DFT results

crystal	functional	remark	reaction energy with each species adsorbed separately [eV]
dissociation of adsorbed cyclo[C(CHCH)CHCHCHCH] into cyclo[C(CHC)CHCHCHCH]* and H* on Ir(111)	r²SCAN+rVV10//rev-vdW-DF2	not checked against measurements	0.03